{"compound": "the reaction MoOCl4* → MoCl4* + O* on Si-terminated tetragonal MoSi2(112) precovered with 16.9 Si per nm²", "system": "1.24 nm² cell", "method": "r²SCAN+rVV10//rev-vdW-DF2", "remark": "the same calculation in rev-vdW-DF2 missed its lab check on clean surfaces' barriers; the layer has a lower arrangement that the search missed; the surface itself rearranges; counts from the reactant's rearranged layer; only an estimate, as no saddle converged", "energy of the transition state relative to the gas-phase reactant [eV]": -3.24}
{"compound": "MoCl4* → MoCl3* + Cl* on Mo(321) precovered with 12.6 NH/nm²", "system": "A = 1.11 nm²", "method": "rev-vdW-DF2", "remark": "this method missed its lab check on clean surfaces' barriers; any barrier to entering the layer is left out", "energy of the transition state relative to the gas-phase reactant [eV]": -3.76}
{"compound": "reaction Ir(MeCp)(chd)* → Ir(cyclo[CH2CHCHCHCHCH])(MeCp)* + H* on Ir(211) precovered with 7.7 CO per nm²", "system": "1.82 nm² cell, chd: 1,3-cyclohexadiene", "method": "rev-vdW-DF2", "remark": "this method missed its lab check on clean surfaces' barriers; any barrier to entering the layer is left out", "energy of the transition state relative to the gas-phase reactant [eV]": -1.71}
{"compound": "decomposition of surface-bound Ru(CH2CHCHCH2)(CO)3 to surface-bound Ru(CH2CHCHCH)(CO)3 and H on Ru(0001) already carrying 10.1 H adatoms per nm²", "system": "A = 1.59 nm²", "method": "rev-vdW-DF2", "remark": "this method missed its lab check on clean surfaces' barriers; the search may have missed a lower arrangement of the layer", "energy of the transition state relative to the gas-phase reactant [eV]": -2.85, "energy of the transition state less that on the clean surface, both relative to the gas [eV]": 1.08}